First-principles data

Crystal	System	Theory	Remark	⟨Z*⟩ of Y [e]	⟨Z*⟩ of Hf [e]	⟨Z*⟩ of Nb [e]	⟨Z*⟩ of O [e]
Y/Nb co-doped tetragonal HfO₂ (P42/nmc) with 6.25% Y and 6.25% Nb on the cation sites	polar-phase (001) in-plane lattice, ε∥ = 0%, this phase in its lowest-energy epitaxial orientation, single quasirandom Hf₂₈Y₂Nb₂O₆₄ supercell	r2SCAN+rVV10	the tetragonal cell is distorted, and is tetragonal only on average	3.99	5.27	6.03	-2.62